Simulation summary

compound & space group & case & functional & remark & substitution energy E_sub [eV] \\
\hline
Ba3ScPb2O9 & No. 164 & Cd on the Pb site (CdPb), substitution level 1/4 & AM05 & doubtful: it includes the strain energy of another functional's geometry & 2.62 \\